Crystal & Symmetry & Case & Theory & Remark & Result \\
\hline
CoGaZr2 & #11 & (010) slab, t_film = 3.7 Å & r²SCAN+rVV10 & - & DOS near EF (about ±0.2 eV) 0.858 states/eV per atom \\
Au6HfPd2 & #12 & (100) slab, t_film = 11.7 Å & r²SCAN & - & DOS near EF (about ±0.2 eV) 0.427 states/eV per atom \\
Ga2Pd2ScY & #164 & - & GGA-PBEsol & - & DOS near EF (about ±0.2 eV) 0.557 states/eV per atom \\
GeIn4S3 & #59 & (100) slab, t_film = 13.9 Å & r²SCAN+SOC & - & DOS near EF (about ±0.2 eV) 0.238 states/eV per atom \\
CaZn2Si2 & I4/mmm & (100) surface, 4.2 Å film & vdW-DF3-opt2 & doubtful & DOS near EF (about ±0.2 eV) 0.421 states/eV per atom \\
Rh2Y2Zn & #15 & (010) slab, t_film = 5.3 Å & WC & - & DOS near EF (about ±0.2 eV) 0.569 states/eV per atom \\
Heusler InPt2Sc & - & (110) slab, t_film = 11.5 Å & DFT-LDA & doubtful & DOS near EF (about ±0.2 eV) 0.477 states/eV per atom \\
Rh4Ni3Ge & I4/mmm & (100) surface, 3.8 Å film & PBEsol+SOC & - & DOS near EF (about ±0.2 eV) 1.550 states/eV per atom; highest spin magnetic moment among all atomic sites 0.805 μB; largest single-atom μ_orb (magnitude) 0.079 μB \\
Al2Mo4TaW & #166 & (11-20) slab, t_film = 4.4 Å & HSE & - & DOS near EF (about ±0.2 eV) 0.481 states/eV per atom \\
AlV8 & #139 & (110) slab, t_film = 12.6 Å & GGA-PBEsol & - & DOS near EF (about ±0.2 eV) 1.539 states/eV per atom \\
GaMoO4 & #109 & (110) slab, t_film = 4.6 Å & optB88-vdW & - & DOS near EF (about ±0.2 eV) 0.467 states/eV per atom; spin polarization around the Fermi energy 6.26 %; highest spin magnetic moment among all atomic sites 0.482 μB \\
C3Si2W & #44 & (100) slab, t_film = 4.6 Å & HSE & - & DOS near EF (about ±0.2 eV) 0.142 states/eV per atom \\
Cl5Fr2OW & #107 & (100) slab, t_film = 3.6 Å & HISS & - & DOS near EF (about ±0.2 eV) 0.550 states/eV per atom \\
Al2CoNi2Ti & #65 & - & HISS & - & DOS near EF (about ±0.2 eV) 0.325 states/eV per atom \\
Al3Co2Pd & #123 & (110) slab, t_film = 4.0 Å & r²SCAN & - & DOS near EF (about ±0.2 eV) 0.460 states/eV per atom; spin polarization around the Fermi energy -11.69 %; highest spin magnetic moment among all atomic sites 1.375 μB \\
SrN (strontium mononitride) & #12 & (110) slab, t_film = 9.0 Å & r²SCAN+rVV10 & - & DOS near EF (about ±0.2 eV) 0.767 states/eV per atom \\
RuNi2Cu & P-6m2 & (11-20) surface, 7.7 Å film & HSE & - & DOS near EF (about ±0.2 eV) 0.575 states/eV per atom \\
Au3Sn2Ge2 & C2/m & - & r²SCAN & - & DOS near EF (about ±0.2 eV) 0.317 states/eV per atom \\
PdSnU & #194 & (10-10) slab, t_film = 4.3 Å & GGA-PBEsol & - & DOS near EF (about ±0.2 eV) 1.979 states/eV per atom; spin polarization around the Fermi energy 48.20 %; highest spin magnetic moment among all atomic sites 2.276 μB \\
PtNi6 & R-3m & (11-20) surface, 6.4 Å film & GGA-PBEsol & - & DOS near EF (about ±0.2 eV) 1.731 states/eV per atom; spin polarization around the Fermi energy -73.95 %; highest spin magnetic moment among all atomic sites 0.841 μB \\
KPrTe2 & #166 & - & GGA-PBEsol & doubtful & DOS near EF (about ±0.2 eV) 1.692 states/eV per atom \\
RbCuF3 & I4/mcm & - & r²SCAN+SOC & - & DOS near EF (about ±0.2 eV) 0.260 states/eV per atom \\
Fe3RuTa2 & #194 & (10-10) slab, t_film = 4.1 Å & HSE & - & DOS near EF (about ±0.2 eV) 0.478 states/eV per atom; spin polarization around the Fermi energy 14.67 %; highest spin magnetic moment among all atomic sites 3.337 μB \\
CN2NbTa2 & #156 & (11-20) slab, t_film = 5.9 Å & HSE & - & DOS near EF (about ±0.2 eV) 0.381 states/eV per atom \\
Al3La3Si2Zn & #189 & (10-10) slab, t_film = 18.7 Å & mBEEF & - & DOS near EF (about ±0.2 eV) 0.327 states/eV per atom \\
Pd2Pt8Rh & #12 & (001) slab, t_film = 11.9 Å & r²SCAN & - & DOS near EF (about ±0.2 eV) 1.734 states/eV per atom \\
RuCo3 & P-3m1 & (10-10) surface, 6.7 Å film & GGA-PBEsol & - & DOS near EF (about ±0.2 eV) 1.170 states/eV per atom; spin polarization around the Fermi energy -38.60 %; highest spin magnetic moment among all atomic sites 1.846 μB \\
Rh3Ga & Pmmn & (100) surface, 6.6 Å film & r²SCAN & - & DOS near EF (about ±0.2 eV) 1.125 states/eV per atom \\
Fe3Al (triiron aluminide) & #194 & (10-10) slab, t_film = 8.8 Å & r²SCAN & - & DOS near EF (about ±0.2 eV) 0.577 states/eV per atom; spin polarization around the Fermi energy -39.45 %; highest spin magnetic moment among all atomic sites 2.893 μB \\
CHf4N & #65 & (010) slab, t_film = 15.1 Å & r²SCAN & - & DOS near EF (about ±0.2 eV) 0.540 states/eV per atom \\
PdPtGe & I-4m2 & (100) surface, 9.9 Å film & r²SCAN & - & DOS near EF (about ±0.2 eV) 0.419 states/eV per atom \\
Au4CuGa2Sr & #166 & (10-10) slab, t_film = 6.3 Å & r²SCAN & - & DOS near EF (about ±0.2 eV) 0.397 states/eV per atom \\